First-principles data

| Compound | System | Method | Remark | Result |
|---|---|---|---|---|
| amorphous In-Zn oxide (In:Zn = 2:1) | O atom (neighbours In at 2.03 Å (which has 5 O), In at 2.15 Å (6 O), In at 2.18 Å (6 O)), defect-free, quenched sample 5, 1 eV broadening, energy scale calibrated to ZnO's measured peak | r2SCAN with half a core hole | not checked against measurements; a learned potential made the glass | peak cross-section of the O K-edge absorption (1st of 4 peaks) 1.08 Mb; peak cross-section of the O K-edge absorption (2nd of 4 peaks) 0.79 Mb; peak cross-section of the O K-edge absorption (3rd of 4 peaks) 0.79 Mb; peak cross-section of the O K-edge absorption (4th of 4 peaks) 0.57 Mb |
| non-crystalline In–Ga–Zn oxide with [In]:[Ga]:[Zn] = 1:4:1 | O atom (neighbours Ga at 1.86 Å (which has 4 O), Ga at 1.88 Å (4 O), Ga at 1.89 Å (5 O)), melt-quench model no. 4, without defects, 1 eV smearing, energy calibration from the experimental ZnO peak position | LAK with a full core hole on r2SCAN geometries | not checked against measurements; a learned potential made the glass | peak cross-section of the O K-edge absorption (1st of 2 peaks) 1.03 Mb; peak cross-section of the O K-edge absorption (2nd of 2 peaks) 0.95 Mb |